{"formula": "rutile GeO2", "case": "vacant Ge site neighboring an As atom occupying a Ge lattice site, charge -2, spin 1/2, about C1 symmetry, nucleus: Ge with 6 O at 1.74 to 1.97 Å, 1.91 Å from the atom with the most spin", "xc": "HSE06", "⁷³Ge quadrupolar coupling constant [MHz]": 37.1, "quadrupole asymmetry parameter": 0.22, "∫(ρ↑ − ρ↓) dV over the atom's Voronoi cell [electrons]": -0.008, "s contribution to the site's PAW-sphere spin magnetisation [electrons]": -0.004, "Np↑ − Np↓ in the atom's PAW sphere [electrons]": -0.008, "d-projected spin magnetization within the atom's PAW sphere [electrons]": -0.001}